According to PBEsol ΔSCF on HSE06 geometries, a Ge atom (bonded to 4 O at 1.74 to 1.77 Å; 4.8 Å into the amorphous GeO2 from the interface) in a stack of GeO2 on Ge(001) (model 2) (remark: atoms' shifts narrowly missed their lab check; one small model of the interface; includes this model's interface dipole) has a core-level Ge 2p binding-energy shift (relative to the mean line inside the Ge) of 1.99 eV, an initial-state part of the Ge 2p shift (relative to the mean line inside the Ge) of 0.06 eV and a final-state (screening) part of the Ge 2p shift (relative to the mean line inside the Ge) of 1.93 eV.
At the PBEsol ΔSCF on r²SCAN geometries level, a P dopant on a Ge site in α-quartz germania (space group P3₁21, No. 152) (charge +1, atom: Ge with 4 O at 1.73 to 1.82 Å, 3.1 Å from the defect) (remark: such values missed their lab check) shows a core-level Ge 2p binding-energy shift (relative to the perfect crystal) of 1.01 eV.